Simulation summary

gas-phase dissociative electron attachment e⁻ + InMe2(NC4H8) → InMe(NC4H8) + CH3⁻, ligand: pyrrolidino by ωB97M-V//ωB97X-D3(BJ) (remark: not checked against measurements) => thermochemical onset at 0 K 2.73 eV
the gas-phase dissociative electron attachment e⁻ + SiHF2Cl → SiHF2⁻ + Cl by B2GP-PLYP-D3(BJ)//ωB97X-D3(BJ) (remark: not checked against measurements) => thermochemical onset at 0 K 3.32 eV
gas-phase dissociative ionization e⁻ + Ir(EtCp)2 → Ir(EtCp)⁺ + EtCp + 2 e⁻ by ωB97M-V//ωB97X-D3(BJ) (remark: not checked against measurements) => thermochemical onset at 0 K 10.83 eV
gas-phase dissociative electron attachment e⁻ + HfCpF3 → HfCpF2 + F⁻ by ωB97M-V//ωB97X-D3(BJ) (remark: not checked against measurements) => thermochemical onset at 0 K 3.42 eV
gas-phase dissociative electron attachment e⁻ + SiH3(nBu) → SiH3 + nBu⁻ by ωB97M-V//ωB97X-D3(BJ) (remark: not checked against measurements) => thermochemical onset at 0 K 3.69 eV
the gas-phase dissociative electron attachment e⁻ + SnCl2(NH2) → SnCl(NH2)⁻ + Cl by B2GP-PLYP-D3(BJ)//ωB97X-D3(BJ) (remark: not checked against measurements) => thermochemical onset at 0 K 1.03 eV
gas-phase dissociative ionization e⁻ + IrMe2 → IrMe⁺ + CH3 + 2 e⁻ by ωB97M-V//ωB97X-D3(BJ) (remark: not checked against measurements) => thermochemical onset at 0 K 10.90 eV
gas-phase dissociative electron attachment e⁻ + MeOCH2CH2OMe → CH3OCH2CH2O + CH3⁻, parent molecule: 1,2-dimethoxyethane by B2GP-PLYP-D3(BJ)//ωB97X-D3(BJ) (remark: not checked against measurements) => thermochemical onset at 0 K 3.47 eV